Formula; Case; Theory; Remark; Result
amorphous Al2O3 with 7.2 OH per nm²; "reaction O-[C4H12NSi]* + MoO2Cl2 → O-MoOCl2(O[C4H12NSi])* at a full inhibitor layer of bis(dimethylamino)dimethylsilane (bound by SiMe2(NMe2)2 + H* → SiC4H12N* + C2H7N; 1.8 per nm²), less one molecule per cell,, 1.11 nm² cell, gas at 10 Pa"; transition-state theory on optB88-vdW//r2SCAN+rVV10; "not checked against measurements; an unconfirmed saddle; one patch of a glass that a learned potential made; other bonds change too; the product can fall back, so it assumes a further step that takes 1 s; the slab has a lower form; with estimated vibrations"; "log10 of the net rate per site in s⁻¹ at 250 °C, ignoring competing reactions -3.4; log10 of the net rate per site in s⁻¹ at 400 °C, ignoring competing reactions -5.6; log10 of the net rate per site in s⁻¹ at 550 °C, ignoring competing reactions -7.1"
OH-terminated amorphous SiO2 (4.1 OH nm⁻²); "reaction O-H* + Hf(NMe2)4 → O-Hf(NMe2)3* + HNMe2 (Hf(NMe2)4 = tetrakis(dimethylamido)hafnium) at a full inhibitor layer of butanoic acid (bound by nPrCOOH + OH* → C4H7O2* + H2O; 3.4 per nm²), A = 1.45 nm², P = 10 Pa"; transition-state theory on HSE06-D3(BJ)//r2SCAN+rVV10; "not checked against measurements; an unconfirmed saddle; one patch of a glass that a learned potential made; the slab has a lower form; with estimated vibrations"; "log10 of the net rate per site in s⁻¹ at 150 °C, ignoring competing reactions -12.9; log10 of the net rate per site in s⁻¹ at 250 °C, ignoring competing reactions -11.4; log10 of the net rate per site in s⁻¹ at 350 °C, ignoring competing reactions -10.4"
a-Si3N4 surface bearing 4.3 NH2 groups and 4.3 NH groups per nm²; "reaction [C5H7O2]* + HfI4 → I* + [C5H7O2]HfI3 at a full inhibitor layer of acetylacetone (enol) (bound by Hacac + NH2* → C5H7O2* + NH3; 3.4 per nm²), A = 1.16 nm², P = 10 Pa"; transition-state theory on optB88-vdW//r2SCAN+rVV10; "not checked against measurements; a higher saddle may lie on the way; its edge-sharing tetrahedra may be unusually reactive; one patch of a glass that a learned potential made; the slab has a lower form; with estimated vibrations"; "log10 of the net rate per site in s⁻¹ at 150 °C, ignoring competing reactions -32.5; log10 of the net rate per site in s⁻¹ at 250 °C, ignoring competing reactions -25.2; log10 of the net rate per site in s⁻¹ at 350 °C, ignoring competing reactions -21.6"
bare W(110) slab; "reaction MoO2Cl2 → MoO2Cl* + Cl* at a full inhibitor layer of (dimethylamino)trimethylsilane (bound by SiMe3(NMe2) → SiC5H14N* + ½ H2; 2.0 per nm²), A = 1.48 nm², P = 10 Pa"; transition-state theory on rev-vdW-DF2//r2SCAN+rVV10; "not checked against measurements; with estimated vibrations"; "log10 of the net rate per site in s⁻¹ at 250 °C, ignoring competing reactions 4.2; log10 of the net rate per site in s⁻¹ at 400 °C, ignoring competing reactions 4.2; log10 of the net rate per site in s⁻¹ at 550 °C, ignoring competing reactions 4.1"
bare Ru(0001) slab; "reaction [C4H9S]* + Ru(EtCp)(NC4H4) → EtCp* + [C4H9S]Ru(NC4H4) (Ru(EtCp)(NC4H4) = (ethylcyclopentadienyl)(pyrrolyl)ruthenium) at a full inhibitor layer of butanethiol (bound by BuSH → C4H9S* + ½ H2; 5.7 per nm²), less one molecule per cell,, A = 1.57 nm², P = 10 Pa"; transition-state theory on rev-vdW-DF2//r2SCAN+rVV10; "not checked against measurements; an inhibitor lifts off the surface, over an unknown barrier; from a constrained structure, not a true saddle; includes a rearrangement of the surface; the final products' energy is unknown; the top may be a constrained point on the way into the layer; with estimated vibrations"; "log10 of the net rate per site in s⁻¹ at 150 °C, ignoring competing reactions -31.9; log10 of the net rate per site in s⁻¹ at 250 °C, ignoring competing reactions -26.1; log10 of the net rate per site in s⁻¹ at 350 °C, ignoring competing reactions -22.0"
bare Cu(111) slab; "reaction [C4H9S]* + CoCp2 → C5H5* + [C4H9S]Co(C5H5) (CoCp2 = bis(cyclopentadienyl)cobalt) at a full inhibitor layer of butanethiol (bound by BuSH → C4H9S* + ½ H2; 6.1 per nm²), less one molecule per cell,, A = 1.48 nm², P = 10 Pa"; transition-state theory on optB88-vdW//r2SCAN+rVV10; "not checked against measurements; a lower path may exist; an inhibitor lifts off the surface, over an unknown barrier; an unconfirmed saddle; the separated products may be too high; with estimated vibrations"; "log10 of the net rate per site in s⁻¹ at 150 °C, ignoring competing reactions -25.0; log10 of the net rate per site in s⁻¹ at 250 °C, ignoring competing reactions -20.4; log10 of the net rate per site in s⁻¹ at 350 °C, ignoring competing reactions -17.3"
hydroxylated monoclinic HfO2(-111), with 2.3 terminal OH and 2.3 bridging OH per nm²; reaction O-H* + HfCl4 → O-HfCl3* + HCl, 1.31 nm² cell, gas at 10 Pa; transition-state theory on ωB97M-V//r2SCAN+rVV10; "r2SCAN+rVV10 missed its lab check on sticking probabilities; the saddle may be that of another motion; with estimated vibrations"; "log10 of the net rate per site in s⁻¹ at 150 °C, ignoring competing reactions 2.1; log10 of the net rate per site in s⁻¹ at 250 °C, ignoring competing reactions 4.0; log10 of the net rate per site in s⁻¹ at 350 °C, ignoring competing reactions 4.1; log10 of the net rate per site in s⁻¹ at 450 °C, ignoring competing reactions 4.0"
OH-terminated amorphous TiO2 (4.1 OH nm⁻²); reaction O-H* + MoOCl4 → O-MoOCl3* + HCl, A = 1.46 nm², P = 10 Pa; transition-state theory on rev-vdW-DF2//r2SCAN+rVV10; "this method missed its lab check on sticking probabilities; a lower path may exist; one patch of a glass that a learned potential made; with estimated vibrations"; "log10 of the net rate per site in s⁻¹ at 150 °C, ignoring competing reactions 4.0; log10 of the net rate per site in s⁻¹ at 250 °C, ignoring competing reactions 3.3; log10 of the net rate per site in s⁻¹ at 350 °C, ignoring competing reactions 2.6; log10 of the net rate per site in s⁻¹ at 450 °C, ignoring competing reactions 2.1"
bare Mo(110); "reaction Mo(CO)6 → Mo(CO)5* + CO* at a full inhibitor layer of trimethoxy(propyl)silane (bound by Si(nPr)(OMe)3 → SiC5H13O2* + CH2O* + ½ H2; 2.0 per nm²), 1.54 nm² cell, gas at 10 Pa"; transition-state theory on rev-vdW-DF2//r2SCAN+rVV10; "not checked against measurements; from a constrained structure, not a true saddle; other bonds change too; the inhibitors move aside, over an unknown barrier; the top may be a constrained point on the way into the layer; with estimated vibrations"; "log10 of the net rate per site in s⁻¹ at 150 °C, ignoring competing reactions -8.3; log10 of the net rate per site in s⁻¹ at 250 °C, ignoring competing reactions -6.8; log10 of the net rate per site in s⁻¹ at 350 °C, ignoring competing reactions -5.8"